Simulation summary

Rb₂MgCdF₆ in Fm3̄m / DFT-PBEsol / electron effective mass m*: 0.51 m_0
Zn₆TiO₈ in Fm3̄m / r²SCAN+D3(BJ) / electron effective mass m*: 0.27 m_0
Cs2SrCdBi2 in P-4m2 / TASK / electron effective mass m*: 0.19 m_0
ZnPSe₃ in R3̄ / PBEsol+D3(BJ) / electron effective mass m*: 0.16 m_0
C₂I₄S₂ in P2₁/c / rVV10 / electron effective mass m*: 0.64 m_0
In₅P₂As₂Sb in R3m / HISS / electron effective mass m*: 0.05 m_0
Zn₄Al₃GaAs₄O₄ in P1 / DFT-PBEsol / electron effective mass m*: 0.10 m_0
InGeAsS in P3m1 / rev-vdW-DF2 / electron effective mass m*: 0.24 m_0
InAl3Ga3P4Sb3 in Cm / DFT-PBEsol (remark: doubtful: the gap is so narrow that the bands may be inverted) / electron effective mass m*: 0.34 m_0
ZnHgS₂ in P3m1 / DFT-r2SCAN / electron effective mass m*: 0.10 m_0
AgMg2GaO4 in I-42m / vdW-DF-cx / electron effective mass m*: 0.27 m_0
LiYPdSn in F4̄3m / WC (remark: doubtful) / electron effective mass m*: 0.67 m_0
SrLaAgSSe₂ in Cmcm / DFT-PBEsol / electron effective mass m*: 0.86 m_0
CdBeZn₂S₄ in P3m1 / DFT (LDA) / electron effective mass m*: 0.20 m_0
Pb4CdS4Se in R3m / DFT-r2SCAN (remark: doubtful) / electron effective mass m*: 0.19 m_0
PbSi5C6 in P31m / DFT-HSE06 (remark: doubtful) / electron effective mass m*: 0.37 m_0